Computed values

formula  symmetry  system  method  remark  surface energy [J/m²]
MgCdSSe  P3m1  (11-20) surface, 8.3 Å film  BLYP  doubtful: it includes the strain energy of another functional's geometry  0.32
Ta2NbC3  P-3m1  (10-10) surface, 5.4 Å film  revPBE  doubtful: it includes the strain energy of another functional's geometry  3.24
rhombohedral ordered In0.2Ga0.4Al0.4As(11-20) surface  R3m  d_slab = 8.1 Å  DFT (LDA)  -  0.76
tetragonal Hg3S2Se(100) surface  I-4m2  d_slab = 8.4 Å  SevenNet-0 (machine-learned potential)  -  0.09